Calculated properties

Q: What does HSE06 (relaxed in HSE06) give for H at an interstitial site in amorphous InGaZnO4 formed by cooling at 270 K/ps (N = 168 atoms, sample 8) (remark: a learned potential made the glass; not checked against measurements; the RPA puts such levels lower in energy)?
A: The energy below the CB edge at which the formation energies of the most stable +1 site and the most stable -1 site cross (hydride only for charge -1) is -0.80 eV and the depth of the thermodynamic transition level ε(+1/-1) below the CBM, using the most stable site for each charge is -0.24 eV.